First-principles data

We ran r²SCAN+rVV10 on the (0 0 1) RhSrSb surface in P2₁/c (top layer Rh, then Sr) and found that its surface energy σ is 1.21 J m-2.

When the (1 0 0) EuB₆ surface in Pm3̄m (top layer a half-occupied layer of Eu, then B) is calculated with r²SCAN, the surface energy σ is 2.59 J m-2.

We ran r²SCAN on the (2 0 1) Ti₄C₃O surface in Cmmm (top layer Ti₄C₃O, then Ti₄C₃O) and found that its surface energy σ is 1.64 J m-2.

We ran r²SCAN on the (1 1 0) Ta₂Sr₂O₇ surface in Cmcm (top layer a half-occupied layer of O, then Ta, 2 O, Ta, 2 O and Sr) and found that its surface energy σ is 1.17 J m-2.

We ran r²SCAN on the (0 0 1) NbZr₅C₅ surface in C2/m (top layer a half-occupied layer of Zr, then ZrC) and found that its surface energy σ is 2.37 J m-2.

We ran r²SCAN+rVV10 on the (0 1 0) ZrTe₅ surface in Cmcm (top layer 2 Te, then Te) and found that its surface energy σ is 0.14 J m-2.

We ran r²SCAN on the (1 1 2) ZnSO₄ surface in Cmcm (top layer O, then O) and found that its surface energy σ is 0.48 J m-2.

When the (1 0 0) barytocalcite BaCaC₂O₆ surface (top layer 3 O, then Ca) is calculated with r²SCAN, the surface energy σ is 0.46 J m-2.

When the (0 0 1) CuBaO₂ surface in Cmcm (top layer CuBaO2, then CuBaO2, pattern: 2 of 2 that end so) is calculated with r²SCAN, the surface energy σ is 0.75 J m-2.

We ran r²SCAN on the (1 0 3) V₂Sr₃H₂O₅ surface in Immm (top layer a half-occupied layer of O, then Sr) and found that its surface energy σ is 1.42 J m-2.

We ran r²SCAN on the (1 3 1) PdLaGe₂ surface in Cmcm (top layer Pd, then Ge) and found that its surface energy σ is 0.94 J m-2.

We ran r²SCAN on the (101̄0) Ru₃Sc₃GeP₂ surface in P6̄2m (top layer Sc, then P) and found that its surface energy σ is 2.22 J m-2.

We ran r²SCAN on the (0001) Ir₂Ba₄O₉ surface in P3̄m1 (top layer a half-occupied layer of Ba, then BaO₃) and found that its surface energy σ is 0.72 J m-2.

When the (0 0 1) C₆H₄Cl₃CsN₂O₃ surface in P2₁/m (top layer Cl (out of HCl), then Cl, C, C, H (out of HCl) and N) is calculated with r²SCAN+rVV10, the surface energy σ is 0.21 J m-2.

We ran r²SCAN+rVV10 on the (10-11) surface of CaMg2Bi2 in P-3m1 (ending in Mg over Bi) and found that its surface energy σ is 0.52 J m-2.

We ran r²SCAN+rVV10 on the (0 1 1) C₁₀H₁₈O₄Sn₂ surface in P1̄ (top layer 2 H, then H (out of H₂C₂O), C (out of H₂C₂), C (out of H₂C), a half-occupied layer of H, SnH₂, a half-occupied layer of H, H, 2 H (out of H₂C), H₂C (out of H₂C₂), HC₂O (out of H₂C₂O), H and HO) and found that its surface energy σ is 0.24 J m-2.